When Sn2PbFe3 [#191] is calculated with rev-vdW-DF2 (remark: not the ground state), the formation energy is 0.09 eV per atom. We ran GGA-PBEsol on Al2ZnCu4Hf [#123] and found that its formation energy is -0.22 eV per atom.